Task: estimate the r²SCAN result for ordered Pd4Se0.5S0.5 (P-4).
Answer: V/N 15.4 A^3/atom

Q: What does r²SCAN give for HfWO4 (P4/nmm)?
A: The V/N is 10.3 A^3/atom.